Calculated properties

formula, space group, system, lab value, theory, remark, result
WS3, P6/mmm, -, -, PBE, -, formation energy -0.06 eV per atom
gallium(III) antimonide-I, -, -1.6% uniaxial strain along [001], "unstrained GaSb (zincblende, F-43m): density = 5610 kg/m³ (298 K)", LDA, -, density 5.758 g cm⁻³; average distance from each atom to its closest neighbor 2.618 Å; minimum first-shell distance around Ga 2.618 Å; largest Ga–ligand distance in the first coordination shell 2.618 Å; mean lateral strain ε_lat 0.523 %
LiCrRu2, Fm-3m, -1% biaxial strain in the (001) plane, -, PBE, -, density of states within about 0.2 eV of the Fermi energy 0.810 states/eV per atom; mean carrier speed at the Fermi energy 3.477 10⁵ m/s; elastic strain energy 2.233 meV per atom; average in-plane stress (σ_xx + σ_yy)/2 (tensile > 0) -2.905 GPa
MgO2Zn, P3m1, "+1.6% uniaxial strain along [0001], other dimensions held", -, PBE+D3, -, CBM effective mass 0.25 mₑ
copper dioxide, Fd-3m, -, -, PBE, -, lattice parameter along the a axis 8.277 Å; density 4.476 g cm⁻³; average distance from each atom to its closest neighbor 1.946 Å
SnGeSi2O8, Imm2, -, -, PBEsol, -, lattice parameter along the a axis 6.179 Å; b-axis lattice constant 6.321 Å; lattice parameter c 5.761 Å; density 5.543 g cm⁻³; average distance from each atom to its closest neighbor 1.812 Å; minimum first-shell distance around Ge 1.886 Å
C6GeSi5, Cm, on the lattice of PbSi5C6, -, PBEsol, -, CBM effective mass 0.30 mₑ
cobalt ditelluride, -, "freestanding sheet, -1% biaxial strain in its plane", -, PBE, -, work function φ 4.88 eV
fluorite-type Al2Cu, Fm-3m, -3% biaxial strain in the (001) plane, "unstrained Al2Cu (θ, I4/mcm): density = 4.36 g/cm³", r2SCAN, -, density 4.293 g cm⁻³; average distance from each atom to its closest neighbor 2.455 Å; minimum first-shell distance around Al 2.455 Å; largest Al–ligand distance in the first coordination shell 2.455 Å; strain perpendicular to the (001) plane 2.627 %
Cd3SSeTe, P3m1, -, -, PBE, doubtful, elastic stiffness coefficient c44 12.19 GPa; ν_H 0.363; longitudinal wave velocity of the polycrystalline aggregate 3.389 km/s; shear sound speed (polycrystalline) 1.573 km/s; Θ_D (elastic) 168.7 K
MoReS4, P-6m2, at 1 GPa, -, PBE+D3(BJ), -, average volume per atom 16.7 Å3/atom
tantalum digermanide, I4/mmm, +2% uniaxial strain along [100], -, rev-vdW-DF2, -, density of states within about 0.2 eV of the Fermi energy 0.289 states/eV per atom; mean carrier speed at the Fermi energy 7.735 10⁵ m/s; elastic strain energy 3.738 meV per atom; applied uniaxial stress (σ > 0 for tension) 3.387 GPa
PbSi4C7, P-6, +1.5% uniaxial strain along [1-100], -, PBE+D3(BJ), -, average volume per atom 13.6 Å3/atom
anatase (titanium(IV) oxide), -, +3% biaxial strain in the (001) plane, -, PBE, -, elastic strain energy 17.19 meV per atom; average in-plane stress (σ_xx + σ_yy)/2 (tensile > 0) 7.930 GPa
Cs2SnClI5, I4mm, -, -, revPBE, -, formation energy -1.06 eV per atom
IrRhAl, Pmmm, -, -, PBEsol, -, mean carrier speed at the Fermi energy 4.006 10⁵ m/s